First-principles data

We ran HSE06 on GdAg16In15Se16S16 in No. 3 and found that its calculated band gap is 1.36 eV.

We ran HSE06 on Hf2SnO6 in No. 136 and found that its calculated band gap is 4.71 eV.

We ran HSE06 on La9Ni5O19 in No. 42 and found that its calculated band gap is 2.28 eV.

When RbOCN in No. 46 is calculated with r²SCANh, the calculated band gap is 6.01 eV.

We ran r2SCAN on AgMg2InS4 in No. 31 and found that its calculated band gap is 2.26 eV.

We ran r2SCAN on Rb3Ta3W13S32 in No. 174 and found that its calculated band gap is 1.76 eV.

When Ca7Cu8MgO16 in No. 115 is calculated with HSE06, the calculated band gap is 2.62 eV.

When BaLaCuO2(BO3) in No. 100 is calculated with HSE06, the calculated band gap is 2.79 eV.

When Hg2Ta2O7 in Fd-3m is calculated with HSE06, the calculated band gap is 2.12 eV. When it is measured, the band gap is 1.8 eV.

When Cd(OH)Cl in No. 164 is calculated with HSE06, the calculated band gap is 3.46 eV.

When Ga3Te2S in No. 12 is calculated with HSE06, the calculated band gap is 1.20 eV.

When Hf2TiSi2 in P4/mbm is calculated with r2SCAN, the calculated band gap is 0.00 eV.